Calculated properties

- hexagonal zirconium disulphide in P6_3mc, Zr-site Sb, 1 in 8: r2SCAN+D3(BJ) (remark: doubtful: the moment doesn't fit the electron count, so bands are partly filled on this k-mesh) total spin magnetic moment of the cell 0.556 Bohr magnetons, maximum spin magnetic moment on a single atom 0.088 Bohr magnetons
- tetragonal Al2TeSe4 in I4/m, Se-site Cl, 1 in 16: PBEsol+SOC total spin magnetic moment of the cell 0.937 Bohr magnetons, maximum spin magnetic moment on a single atom 0.315 Bohr magnetons, magnitude of the largest atomic orbital magnetic moment 0.033 Bohr magnetons